ordered AlP₀.₅Sb₀.₅ [#160] by LDA → theoretical energy gap 0.46 eV
HfAgGa [#187], on the lattice of HfPdGa by r²SCAN → theoretical energy gap 0.00 eV
Nb2O5 [Pmmn] by rVV10 → theoretical energy gap 2.22 eV; vs measured: Nb2O5 (phase not stated): band gap = 3.4 eV (approximate)
Ca2LaN2 [R-3m] by rVV10 → theoretical energy gap 0.00 eV
half-Heusler HfRhAs [F-43m] by mBEEF → theoretical energy gap 0.53 eV
BaPtTe₆ [#2] by vdW-DF-cx → theoretical energy gap 0.32 eV
HgGa₄P₄Te [#160] by HSE06 → theoretical energy gap 0.38 eV
MgTe [P42/mnm], at 1.5 GPa by evGW@r2SCAN → theoretical energy gap 4.55 eV; vs measured: MgTe (phase not stated) at ambient pressure: band gap = 3.5 eV (approximate value)
ordered Mg₀.₄Zn₀.₆Te [#119], +0.75% uniaxial strain along [110] by r2SCAN+D4 → theoretical energy gap 2.08 eV
Ir₂ZnAl [#123] by LDA → theoretical energy gap 0.00 eV
barium orthostannate (Ba₂SnO₄) [#55] by r2SCAN+D3(BJ) → theoretical energy gap 2.67 eV
TlCdRhCl₆ [#149] by evGW0@PBEsol → theoretical energy gap 3.64 eV
AlB₃N₄ [#115], +3% uniaxial strain along [110], other dimensions held by DD-RSH-CAM → theoretical energy gap 5.42 eV
Nb2VC3 [P-3m1] by mBEEF → theoretical energy gap 0.00 eV
ScB₃As₄ [#115] by HSE06 → theoretical energy gap 0.00 eV
CsKLi₂O₂ [#8], on the lattice of CsKIn2O2 by DD-r2SCANH → theoretical energy gap 3.97 eV
CaPb₂Cl₆ [#12] by HSE06 → theoretical energy gap 4.88 eV
HfScTa₂Ga₂ [#74] by HSE06 → theoretical energy gap 0.00 eV
MgAl₂ZrO₆ [#164] by HSE06 → theoretical energy gap 3.22 eV
CsScCdF₆ [#149] by HSE06 → theoretical energy gap 7.30 eV
Rb₂PdF₆ [#164] by HLE16 → theoretical energy gap 2.11 eV
ScInAl2N4 [C2/m] by LDA → theoretical energy gap 1.87 eV
rhombohedral bismuth selenide [#166], -1.5% uniaxial strain along [0001] by HSE06+D3(BJ) → theoretical energy gap 0.49 eV; vs measured: unstrained Bi2Se3 (tetradymite, R-3m): band gap = 0.27 eV (298 K)
TaTi₃ [#139] by rSCAN → theoretical energy gap 0.00 eV; vs measured: TaTi3 (phase not stated): band gap = 0 eV (a metal, no gap)
zinc-blende aluminum arsenide [#216], +3% uniaxial strain along [110], other dimensions held by AK13 → theoretical energy gap 2.63 eV; vs measured: unstrained AlAs (zincblende, F-43m): band gap = 2.15 eV (298 K)
anti-Ruddlesden-Popper Sr4Sb2O [I4/mmm] by PBEsol → theoretical energy gap 0.88 eV
TlAsF₄ [#5] by r2SCANh → theoretical energy gap 5.56 eV
Na₂MoF₅ [#123] by PBEsol (remark: not the ground state) → theoretical energy gap 0.53 eV
Sr₂Ni₂Ru₂Si₃Ge [#5], +0.75% biaxial strain in the (001) plane by r²SCAN → theoretical energy gap 0.00 eV
Au₂ZnSiS₄ [#31], -3.6% biaxial strain in the (001) plane by r2SCAN0 → theoretical energy gap 3.30 eV
platinum digermanide (PtGe₂) [#58], +2% biaxial strain in the (001) plane by HSE06 → theoretical energy gap 0.00 eV; vs measured: unstrained PtGe2 (Pnnm): band gap = 0 eV (metallic, no gap)
Ta2Nb2CN [P3m1], +1% biaxial strain in the (0001) plane by HSE06 → theoretical energy gap 0.00 eV